Q: What does r²SCAN+rVV10 give for the reaction Si-C + NH3 → Si-NH2 + H-C of one molecule with one Si-C bond in amorphous SiBCN with 8% H (modelled as Si28B24N54C8H10) (at one 1.88 Å bond picked as typical, with the attacked Si bonded to 3 N and 1 C, and the leaving C to 1 B and 3 Si at angles of 77°, 99° and 115° to the bond, with the molecule beside it, before it reacts) (remark: the glass is a bond-switching model; other bonds change too)?
A: The partial charge of the attacked silicon from Bader analysis is 3.05 e, the partial charge (Bader) on the leaving C is -2.65 e, the Bader charge on the N atom of the molecule is -1.42 e and the transferred-H Bader charge is 0.47 e.

Q: What does r²SCAN+rVV10 give for the reaction Si-CH3 + H2 → Si-H + CH4 of one molecule with one Si-CH3 bond in a-SiCN:H (39 at.% H, Si₃₆N₂₂C₂₈H₅₄) (at one 1.88 Å bond picked as typical, with the attacked Si bonded to 4 C, and the leaving C to 3 H and 1 Si at angles of 107°, 113° and 115° to the bond, in the product) (remark: the glass is a bond-switching model)?
A: The partial charge of the attacked silicon from Bader analysis is 2.74 e and the q_Bader(attacking H of the molecule) is -0.68 e.